{"formula": "indium gallium zinc oxide (InGaZnO4)", "sg": "No. 10", "case": "zinc on the gallium site complexed with zinc on the gallium site, Ga and Zn ordered in rows, charge +1, spin 3/2, about Cs symmetry, nucleus: Zn with 5 O at 1.96 to 2.07 Å, part of the defect, 2.0 Å from the atom with the most spin", "xc": "r2SCAN on HSE06 geometries", "remark": "the isotropic part lacks core polarization", "⁶⁷Zn Fermi contact parameter a [MHz]": -17.6, "axial component (A∥ − A_iso)/2 of the ⁶⁷Zn hyperfine tensor [MHz]": 2.50}
{"formula": "zinc oxide (ZnO)", "case": "zinc monovacancy complexed with zinc-site tin, charge +1, spin 1/2, about C1 symmetry, nucleus: Zn with 4 O at 1.93 to 2.00 Å, 2.0 Å from the atom with the most spin", "xc": "PBEsol on HSE06 geometries", "remark": "the isotropic part lacks core polarization", "⁶⁷Zn Fermi contact parameter a [MHz]": -13.9, "axial component (A∥ − A_iso)/2 of the ⁶⁷Zn hyperfine tensor [MHz]": -1.99}